According to HSE06 ΔSCF on r²SCAN+rVV10 geometries, a C atom (in C12H33HfN4; bonded to 3 H and C; C-C 1.52 Å) of reacted Hf(NEtMe)4 (turned into C12H33HfN4 (with H from the slab, on O)) on non-crystalline SiO$_{2}$ carrying 4.1 OH per nm² of surface (coverage 0.69 per nm²) (remark: not checked against measurements; one small patch, and a learned potential made the glass; the surface is metastable, as it has a lower form; other products may be lower) has a C 1s binding energy shift relative to C bonded to 3 H and one C in gas-phase Hf(NEtMe)4 of 0.05 eV.
According to PBEsol ΔSCF on r²SCAN+rVV10 geometries, a C atom (bonded to H and 2 C; one of 5 alike) of intact adsorbed aniline on clean MgO(100) (coverage 0.71 per nm²) (remark: not checked against measurements) has a C 1s binding energy shift referenced to the C bonded to H and 2 C in gas-phase C6H5NH2, average of 5 such atoms of -0.34 eV.
At the r²SCAN ΔSCF on r²SCAN+rVV10 geometries level, a C atom (bonded to 2 H, C and Ga, and to Ta of the surface) of intact adsorbed GaEt3 on bare cubic TaN(100), distorted (coverage 0.65 per nm²) (remark: not checked against measurements; the thin slab distorts; the surface is metastable, as it has a lower form; the slab is probably too thin, so it may be 0.4 eV off) shows a core-level C 1s binding-energy shift (relative to C bonded to 2 H, C and Ga in gaseous GaEt3, after adding the adsorbate-free surface's work function) of -1.61 eV, an initial-state part of the C 1s shift (relative to C bonded to 2 H, C and Ga in gaseous GaEt3, after adding the adsorbate-free surface's work function) of 0.54 eV and a final-state (screening) part of the C 1s shift (relative to C bonded to 2 H, C and Ga in gaseous GaEt3, after adding the adsorbate-free surface's work function) of -2.15 eV.
According to RPBE ΔSCF on r²SCAN+rVV10 geometries, a C atom (in C4H12N2Ti; bonded to 3 H and N; one of 4 alike) of the adsorbed product of the step Ti(NMe2)3* → Ti(NMe2)2* + NMe2* (earlier: Ti(NMe2)4 dissociates at its bond to NMe2) on clean Ir(111) (coverage 0.98 per nm²) (remark: not checked against measurements; the product may have lower forms) has a core-level C 1s binding-energy shift (relative to C bonded to 3 H and N in gaseous Ti(NMe2)4, a mean over 8 such atoms, after adding the adsorbate-free surface's work function) of -0.11 eV.